Calculated properties

compound; symmetry; case; method; result
Ca2CdCuO4; Cmmm; -; PBEsol+DMFT; "largest long-lived d-shell local moment in the paramagnetic state 0.110 μB; maximum instantaneous local moment of a d shell 0.673 μB; quasiparticle mass renormalisation 1.226"
CrB-type VB; -; -; PBEsol+DMFT; "largest long-lived d-shell local moment in the paramagnetic state 0.073 μB; maximum instantaneous local moment of a d shell 1.765 μB; quasiparticle mass renormalisation 1.179"
FePt3Pd12; P4/mmm; on the lattice of FePt3Ni12; PBEsol+DMFT; "largest long-lived d-shell local moment in the paramagnetic state 2.541 μB; maximum instantaneous local moment of a d shell 2.755 μB"
Sc2Ni2O7; Fd-3m; -; PBEsol+DMFT; "largest long-lived d-shell local moment in the paramagnetic state 0.000 μB; maximum instantaneous local moment of a d shell 1.197 μB"